Computed values

[rev-vdW-DF2] the reaction NbCl* + H* → Nb* + HCl* on Si-terminated NbSi2(10-12): d(Nb–Cl) at the transition state for the bond being cleaved = 4.26 Å, length of the forming Cl-H bond in the transition state = 1.53 Å, ν_imag of the transition state (magnitude, slab frozen) = 660 1/cm, net Bader charge of the adsorbate at the transition state = 0.33 e, ZPE difference between transition state and initial state = -0.10 eV